DFT results

Within HSE, Na2VI3F (space group Immm) is found to have a density of 4.069 g/cm³, a mean distance to the nearest neighbour of 2.734 Å, a lattice constant a of 4.127 Å, a lattice constant b of 5.654 Å, a lattice constant c of 17.37 Å and a mean distance from the Na site to its 7 nearest neighbours of 3.410 Å.

Within r²SCAN, Ga4PAsSb2 (space group P-4m2) is found to have a density of 5.216 g/cm³, a mean distance to the nearest neighbour of 2.498 Å, a lattice constant a of 4.140 Å, a lattice constant c of 11.67 Å and a mean distance from the Ga site to its 4 nearest neighbours of 2.535 Å.

YLuNbAsO8 (space group I-4m2) was studied in r²SCAN, where its density equals 5.701 g/cm³, its mean distance to the nearest neighbour equals 1.851 Å, its lattice constant a equals 7.118 Å, its lattice constant c equals 6.434 Å and its mean distance from the Nb site to its 4 nearest neighbours equals 1.837 Å.

monoclinic GaAlIn2N3As (space group Cm, No. 8) was studied in r²SCAN, where its density equals 5.835 g/cm³, its mean distance to the nearest neighbour equals 2.063 Å, its lattice constant a equals 13.33 Å, its lattice constant b equals 3.406 Å, its lattice constant c equals 6.191 Å and its β of the conventional cell equals 116.2 °.